Task: estimate the r2SCAN+rVV10 result for a (001) superlattice of rutile TiO2 and SnO2 (5 and 1 cation planes in turn, stress-free, space group Cmcm) (remark: not checked against measurements; the rutile cell can't hold a distortion that may lower it).
Answer: theoretical band gap Eg 2.28 eV

Q: What does HSE06 give for B-doped m-Hf₀.₅Zr₀.₅O₂ (P21/c), 12.5 cat% B, with 3.12% compensating O vacancies (stress-free, one quasi-random Hf14Zr14B4O62 cell) (remark: not checked against measurements)?
A: The theoretical band gap Eg (counting any defect levels) is 5.46 eV.

Q: What does r2SCAN+rVV10 give for Al,Gd-codoped polar orthorhombic (Pca2_1) Hf₀.₅Zr₀.₅O₂ with Al on 6.25% and Gd on 6.25% of the cation sites and compensating vacancies on 3.12% of the O sites (stress-free, one quasi-random Hf14Zr14Al2Gd2O62 cell) (remark: not checked against measurements; 4f levels left out)?
A: The theoretical band gap Eg (counting any defect levels) is 4.04 eV.

Task: estimate the HSE06 on r2SCAN+rVV10 geometries result for a 5-layer stack of WSe2 in AbA BcB CbC BcB AbA stacking (sites lettered from the bottom, anions in capitals) (remark: not checked against measurements).
Answer: theoretical band gap Eg 1.62 eV

Q: What does HSE06 on r2SCAN+rVV10 geometries give for an anatase TiO₂ supercell of 8 formula units with 2 Ti replaced by Y and 2 H added interstitially (lowest arrangement found, stress-free, space group P1) (remark: not checked against measurements; the anatase cell is partly reconstructed)?
A: The theoretical band gap Eg is 4.20 eV.

Q: What does LDA give for polar o-ZrO₂ with 6.25% of the cations replaced by Sb and 1.56% of the O sites left vacant as compensation (stress-free, one quasi-random Zr30Sb2O63 cell) (remark: not checked against measurements)?
A: The theoretical band gap Eg (counting any defect levels) is 2.12 eV.

Q: What does HSE06 on r2SCAN+rVV10 geometries give for anatase TiO2 ((001) film at +2% biaxial strain, space group I41/amd) (remark: not checked against measurements)?
A: The theoretical band gap Eg is 3.50 eV.

Task: estimate the HSE06 on r2SCAN+rVV10 geometries result for polar orthorhombic (Pca21) Hf0.5Zr0.5O2 with V on 12.5% of the cation sites and compensating vacancies on 3.12% of the cation sites (stress-free, one quasi-random Zr14Hf13V4O64 cell) (remark: not checked against measurements).
Answer: theoretical band gap Eg (counting any defect levels) 3.23 eV

Task: estimate the PBEsol result for antipolar o-ZrO₂ (Pbca) (clamped to the polar phase's (001) plane at -2% biaxial strain, in its own lowest orientation) (remark: not checked against measurements).
Answer: theoretical band gap Eg 3.76 eV

Q: What does HSE06 on r2SCAN+rVV10 geometries give for polar o-Hf₀.₅Zr₀.₅O₂ with 6.25% of the cations replaced by Gd and 1.56% of the O sites left vacant as compensation ((001) film at -1% biaxial strain, one quasi-random Hf15Zr15Gd2O63 cell, uniform polarization reversal with the polar and spacer layers swapping roles) (remark: 4f levels left out)?
A: The theoretical band gap Eg (at the transition state) is 5.16 eV.

Task: estimate the RPBE on r2SCAN+rVV10 geometries result for the P4mm polymorph of PbTiO₃ in the bulk (at -3% biaxial strain in its (001) plane) (remark: not checked against measurements).
Answer: theoretical band gap Eg 1.84 eV

Task: estimate the PBEsol result for zinc blende GaN with Y on 33.3% of the cation sites (stress-free, one quasi-random Ga32Y16N48 cell) (remark: the same calculation in HSE06 missed its lab check).
Answer: theoretical band gap Eg (counting any defect levels) 1.78 eV

Q: What does HSE06 on r2SCAN+rVV10 geometries give for w-Al₀.₇₅Sc₀.₂₅N with 6.25% Si and 2.08% compensating vacancies on the cation sublattice (stress-free, one quasi-random Al32Sc12Si3N48 cell, lowest unconstrained path found for polarization reversal in 48 formula units)?
A: The theoretical band gap Eg (at the transition state) is 3.95 eV.

Q: What does HSE06 on r2SCAN+rVV10 geometries give for rutile TiO₂ with 2 Ti replaced by Sc and 1 oxygen vacancy in a supercell of 8 formula units (lowest arrangement found, (110) film clamped to the lattice of MoO2, space group Cm) (remark: not checked against measurements; for one orientation of the dopants)?
A: The theoretical band gap Eg is 4.20 eV.

Task: estimate the HSE06 on r2SCAN+rVV10 geometries result for layered hexagonal ZnO doped with 33.3 cat% Be, held flat (stress-free, one quasi-random Zn32Be16O48 cell) (remark: this method missed its lab check).
Answer: theoretical band gap Eg (counting any defect levels) 3.63 eV

Task: estimate the r2SCAN+rVV10 result for Hf-doped layered hexagonal AlN with charge-compensating cation vacancies (Hf on 12.5%, vacancies on 4.17% of cation sites), layers held flat (stress-free, one quasi-random Al40Hf6N48 cell) (remark: the same calculation in HSE06 missed its lab check).
Answer: theoretical band gap Eg (counting any defect levels) 2.89 eV